Computed values

At the SevenNet-0 (machine-learned potential) level, the point defect Si_Al in tetragonal Al (aluminum) in I4/mmm, no. 139 (site fraction 1/36) shows an energy of substitution of 0.29 eV.
According to PBE, tetragonal MoCrAl in I4mm, no. 107 (remark: doubtful: it includes the strain energy of another functional's geometry) has a heat of formation of -0.10 eV per atom.
At the PET-MAD-S 1.6 (machine-learned potential) level, the point defect F_C in trigonal HfZr₃CN₃ in P3m1, no. 156 (site fraction 1/4) shows an energy of substitution of -3.03 eV.
According to RPBE, a free-standing 2D crystal of Sb₂S₃ (antimony trisulfide) has an E_vac − E_VBM of 5.42 eV.
At the PBEsol level, the point defect Si_N (next to 1 In and 5 Sc) in monoclinic Sc₅InN₆ in C2/m, no. 12 (site fraction 1/12) shows an energy of substitution of 6.39 eV.
At the HSE06 level, a free-standing 2D crystal of monoclinic In₃TeSeS in Cm, no. 8 (2 ML) shows a calculated bandgap of 1.62 eV.
At the PET-MAD-S 1.6 (machine-learned potential) level, the point defect Bi_Se in hexagonal TaSe₂ (tantalum diselenide) in P6₃/mmc, no. 194 (site fraction 1/16) (remark: doubtful: it includes the strain energy of another functional's geometry) shows an energy of substitution of 2.31 eV.
At the PBEsol level, a free-standing 2D crystal of Al₅GaSe₃S₃ shows a highest Γ-point phonon frequency of the simulation cell of 478.6 cm⁻¹ and an E_mix (reference: Ga₂SeS and Al₂SeS sheets of the same type) of -3.135 meV/atom.